DFT results

Q: What does r²SCAN on r²SCAN+rVV10 geometries give for a surface Hf atom (bonded to 5 O and F, and to C of the adsorbate; 3.3 Å below the adsorbate-free surface's top heavy atom) beside intact adsorbed AlMe3 on a-HfO2 (6.7 F/nm²) (adsorbate coverage of 0.84 per nm²) (remark: one small patch, and a learned potential made the glass; the surface is metastable, as it has a lower form)?
A: The ground-state QTAIM charge of Hf is 2.62 e and the net Bader charge of the core-ionized hafnium atom, core-hole charge included is 2.71 e.